Simulation summary

At the ωB97M-V//ωB97X-D3(BJ) level, gaseous SiHF (name: fluorosilylene) shows a GS spin multiplicity of 1. According to ωB97M-V//ωB97X-D3(BJ), gaseous ZrCl(OMe)⁻ (anion of: chloro(methoxo)zirconium) has a GS spin multiplicity of 2. At the ωB97M-V//ωB97X-D3(BJ) level, gaseous GeMe(OH) (name: hydroxo(methyl)germanium) shows a GS spin multiplicity of 1. At the ωB97M-V//ωB97X-D3(BJ) level, gaseous MoCpH⁺ (cation of: (cyclopentadienyl)hydridomolybdenum) shows a GS spin multiplicity of 4. At the ωB97M-V//ωB97X-D3(BJ) level, gaseous FeF(CO)4 (name: tetracarbonylfluoroiron) shows a GS spin multiplicity of 2. According to ωB97M-V//ωB97X-D3(BJ), gaseous ClO3⁺ (cation of: chlorine trioxide) has a GS spin multiplicity of 1. At the ωB97M-V//ωB97X-D3(BJ) level, gaseous MoCp2F⁻ (anion of: bis(cyclopentadienyl)fluoromolybdenum) shows a GS spin multiplicity of 1. At the ωB97M-V//ωB97X-D3(BJ) level, gaseous InMe(SH)⁻ (anion of: methyl(sulfanyl)indium) shows a GS spin multiplicity of 1. At the ωB97M-V//ωB97X-D3(BJ) level, gaseous As(OH)⁺ (cation of: hydroxoarsenic) shows a GS spin multiplicity of 2. According to ωB97M-V//ωB97X-D3(BJ), gaseous Mo(CO)(PMe3)⁻ (anion of: carbonyl(trimethylphosphine)molybdenum) (remark: a ground state's spin is unsure; spin-contaminated) has a GS spin multiplicity of 2. According to ωB97M-V//ωB97X-D3(BJ), gaseous InF2 has a GS spin multiplicity of 2. At the ωB97M-V//ωB97X-D3(BJ) level, gaseous MoCl4(OiPr)⁻ (anion of: tetrachloro(isopropoxo)molybdenum) shows a GS spin multiplicity of 3.